Computed values

* Ta6AlGe [Pm-3]: MACE-MPA-0 (machine-learned potential) E_f -0.2 eV atom⁻¹